[rMS-RPBEl] MgBe2P2 (P-3m1), neutral P vacancy, 45-atom cell, from the pure elements: defect formation enthalpy ΔH_f = 3.88 eV
[r2SCAN+rVV10] Sr3CoC3N3 (P63/m): electron effective mass m* = 0.86 m_e
[DFT-LDA] rhombohedral ZrSHCl (#160), freestanding sheet, 1 layer: electron effective mass m* = 3.24 m_e
[r2SCAN meta-GGA] monoclinic Al5N4As (#8): lattice constant a = 5.537 angstrom, lattice constant b = 16.82 angstrom, c lattice constant = 3.171 angstrom
[HSE06 hybrid DFT] B5N4P (I-4), (100) surface, 9.0 Å film: γ_surf = 3.14 J/m2
[optB86b-vdW] Ruddlesden-Popper Ba2ZrO4 (I4/mmm): computed widest gap in the density of states around E_F = 3.116 eV, computed gap between the highest occupied and lowest unoccupied levels = 3.116 eV
[r2SCAN meta-GGA] monoclinic calcium yttrium zirconium nitride (Ca3YZr2N6) (#12), (010) surface, 15.1 Å film: average nearest-neighbor distance = 2.245 angstrom, slab thickness between the outermost nuclei = 13.64 angstrom, separation of the closest pair of atoms = 2.050 angstrom
[r2SCAN meta-GGA] trigonal Al3B3As4Sb2 (#156), substitutional sulfur on the arsenic site (SAs) (site 2 of 4), 1 in 12 (remark: doubtful): net magnetic moment of the simulation cell (spin only) = 0.269 Bohr magnetons, maximum site-projected spin moment = 0.074 Bohr magnetons
[r2SCAN meta-GGA] triclinic zirconium titanium molybdenum carbide (Zr2TiMoC4) (#2), substitutional silicon on the carbon site (SiC) (next to 2 Mo, 1 Ti and 3 Zr), 1 in 16: electronic DOS in a window of about ±0.4 eV centered on the Fermi energy = 0.299 states/eV per atom
[r2SCAN meta-GGA] WMoGe4, (110) film, about 9 Å thick, with Ta for the outermost Mo: work function Φ = 4.18 eV
[PET-OMAD-S (machine-learned potential)] SrAuSbSe3 (P21/m): formation energy per atom = -0.76 eV per atom
[DFT-LDA] MgCd3STe3 (R3m), (11-20) surface, 11.2 Å film: electron affinity (EA) = 4.12 eV